Simulation summary

| Compound | Functional | Remark | Result |
|---|---|---|---|
| 55La2O3·45ZrO2 glass | r²SCAN+rVV10 | a learned potential made the glass | harmonic heat capacity (500 K) 0.405 J/(g K); harmonic heat capacity (600 K) 0.413 J/(g K) |
| Ge6Sb40Te54 glass | r²SCAN+rVV10 | a learned potential made the glass | harmonic heat capacity (100 K) 0.171 J/(g K); harmonic heat capacity (150 K) 0.188 J/(g K); harmonic heat capacity (200 K) 0.195 J/(g K); harmonic heat capacity (250 K) 0.198 J/(g K); harmonic heat capacity (300 K) 0.200 J/(g K); harmonic heat capacity (400 K) 0.202 J/(g K) |
| glassy Co51Fe29P20 | DFT-r2SCAN | a learned potential made the glass | harmonic heat capacity (500 K) 0.459 J/(g K); harmonic heat capacity (600 K) 0.464 J/(g K) |
| glassy Fe62Co26Zr12 | DFT-r2SCAN | a learned potential made the glass; some cells are partly ordered | harmonic heat capacity (500 K) 0.399 J/(g K); harmonic heat capacity (600 K) 0.402 J/(g K) |
| As16Te58Se26 glass | r²SCAN+rVV10 | a learned potential made the glass | harmonic heat capacity (500 K) 0.232 J/(g K); harmonic heat capacity (600 K) 0.232 J/(g K) |
| 77.3SiO2·15.3Y2O3·7.4Al2O3 glass | r²SCAN+rVV10 | a learned potential made the glass | harmonic heat capacity (100 K) 0.238 J/(g K); harmonic heat capacity (150 K) 0.366 J/(g K); harmonic heat capacity (200 K) 0.470 J/(g K); harmonic heat capacity (250 K) 0.554 J/(g K); harmonic heat capacity (300 K) 0.623 J/(g K); harmonic heat capacity (400 K) 0.725 J/(g K) |
| Si10B52N21H17 glass (at.%, 1.729 g/cc) | r²SCAN+rVV10 | a learned potential made the glass | harmonic heat capacity (500 K) 1.48 J/(g K); harmonic heat capacity (600 K) 1.62 J/(g K) |
| amorphous Zn54Ga23In23 oxide | r²SCAN+rVV10 | a learned potential made the glass | harmonic heat capacity (500 K) 0.519 J/(g K); harmonic heat capacity (600 K) 0.533 J/(g K) |
| amorphous As7S69Se24 | r²SCAN+rVV10 | a learned potential made the glass | harmonic heat capacity (100 K) 0.310 J/(g K); harmonic heat capacity (150 K) 0.386 J/(g K); harmonic heat capacity (200 K) 0.434 J/(g K); harmonic heat capacity (250 K) 0.464 J/(g K); harmonic heat capacity (300 K) 0.483 J/(g K); harmonic heat capacity (400 K) 0.505 J/(g K) |
| amorphous Si63La37 oxynitride with 60% N | r²SCAN+rVV10 | a learned potential made the glass | harmonic heat capacity (500 K) 0.551 J/(g K); harmonic heat capacity (600 K) 0.581 J/(g K) |
| B61C21N18 glass (2.033 g/cc) | r²SCAN+rVV10 | a learned potential made the glass | harmonic heat capacity (500 K) 1.50 J/(g K); harmonic heat capacity (600 K) 1.65 J/(g K) |
| amorphous Si54Mg27B10Ca9 oxynitride with 23% N | r²SCAN+rVV10 | a learned potential made the glass | harmonic heat capacity (100 K) 0.260 J/(g K); harmonic heat capacity (150 K) 0.427 J/(g K); harmonic heat capacity (200 K) 0.566 J/(g K); harmonic heat capacity (250 K) 0.680 J/(g K); harmonic heat capacity (300 K) 0.773 J/(g K); harmonic heat capacity (400 K) 0.910 J/(g K) |